DFT results

[r²SCAN+rVV10] a free-standing (110) film of 8 cation layers cut from monoclinic (P21/c) ZrO2, with 1 H2O taken up on each face per 39 Å² cell (remark: not checked against measurements): interlayer spacing between cation layers 1 and 2 (numbered from the surface, averaged over both faces) = 1.352 Å, interlayer spacing between cation layers 2 and 3 (numbered from the surface, averaged over both faces) = 2.222 Å, interlayer spacing between cation layers 3 and 4 (numbered from the surface, averaged over both faces) = 1.469 Å, interlayer spacing between cation layers 4 and 5 (numbered from the surface, averaged over both faces) = 2.167 Å